| Compound | Space group | Method | Magnitude of the longitudinal piezoelectric coefficient d33 along c [pC/N] |
|---|---|---|---|
| InAuZr | F-43m | r2SCAN, for one domain at 0 K | 0.0 |